First-principles data

Within r2SCAN, near-interface V_O in a HfO2/SiO2/Si(001) heterostructure (2.1 Å into the amorphous SiO2 from interface 3, the second interface of SiO2 with HfO2, total charge 0, reaction: Si-Si + H2 → Si-H + H-Si) (remark: one path at one site in one model; not checked against measurements) is found to have a forward barrier of 1.56 eV, a reverse barrier of 3.39 eV and a reaction energy (final less initial state) of -1.83 eV.

Within r2SCAN, a silicon dangling bond back-bonded to three carbon atoms near the interface of SiO2 with the (11-20) face of 4H-SiC (0.8 Å into the 4H-SiC from interface 2, total charge 0, reaction: Si-H → H in one of that atom's back bonds) (remark: one path at one site in one model; an end point may not be fully relaxed; the same calculation in HSE06 missed its lab check) is found to have a forward barrier of 3.40 eV, a reverse barrier of 0.12 eV and a reaction energy (final less initial state) of 3.28 eV.

Within HISS, an undercoordinated Si atom with three O neighbours near the interface in model 3 of SiO2 on Si(001) (3.6 Å into the amorphous SiO2 from interface 2, total charge 0, reaction: Si• + HF → Si-F + H) (remark: one path at one site in one model; the released atom ends up bonded, not free; more than one step, with one saddle converged; not checked against measurements) is found to have a forward barrier of 1.21 eV.

Within r2SCAN, a •Si≡SiO2 dangling-bond center close to the interface between SiO2 and (110)-oriented Si0.75Ge0.25 biaxially strained to Si (1.4 Å into the amorphous SiO2 from interface 1, total charge 0, reaction: Si• + HCl → Si-Cl + H) (remark: one path at one site in one model; not checked against measurements) is found to have a forward barrier of 0.57 eV, a reverse barrier of 0.61 eV and a reaction energy (final less initial state) of -0.04 eV.